DFT results

BaPbRu2O6 (space group P3m1); MACE-MPA-0 (machine-learned potential) (remark: doubtful: the cell and its end members may not have kept one structure); alloy formation enthalpy from the P63mc parent compounds BaRuO₃ and PbRuO₃: 11.46 meV per atom